With r²SCAN, we obtain for the americium tantalum oxide AmTa2O7 [C2/m] an electrons per atom (filled shells, Am 6d) of 1.2, a band centre from the valence band top (filled shells, Am 6d) of -3.85 eV, an electrons per atom (filled shells, Am 5f) of 5.9, a band centre from the valence band top (filled shells, Am 5f) of -1.33 eV, an electrons per atom (filled shells, Ta 5d) of 2.3 and a band centre from the valence band top (filled shells, Ta 5d) of -4.56 eV. With r²SCAN+rVV10, we obtain for C12H8Cl3NO2S [P-1] an electrons per atom (filled shells, C 2p) of 2.7, a band centre from the valence band top (filled shells, C 2p) of -5.01 eV, an electrons per atom (filled shells, H 1s) of 0.6, a band centre from the valence band top (filled shells, H 1s) of -6.25 eV, an electrons per atom (filled shells, O 2p) of 4.8 and a band centre from the valence band top (filled shells, O 2p) of -3.95 eV. Calculations on the lanthanum palladium silicide La2Pd2Si [Immm] with r²SCAN yield an electrons per atom (filled shells, La 5d) of 2.1, a band centre from the Fermi level (filled shells, La 5d) of -2.50 eV, an electrons per atom (filled shells, La 4f) of 0.2, a band centre from the Fermi level (filled shells, La 4f) of -2.07 eV, an electrons per atom (filled shells, Pd 4d) of 9.2 and a band centre from the Fermi level (filled shells, Pd 4d) of -3.61 eV. With r²SCAN+rVV10, we obtain for the thallium lead tin bromide TlPbSnBr6 [P-31c] an electrons per atom (filled shells, Tl 6s) of 1.9, a band centre from the valence band top (filled shells, Tl 6s) of -4.35 eV, an electrons per atom (filled shells, Tl 6p) of 0.8, an electrons per atom (filled shells, Pb 6s) of 2.0, a band centre from the valence band top (filled shells, Pb 6s) of -7.46 eV and an electrons per atom (filled shells, Pb 6p) of 1.3.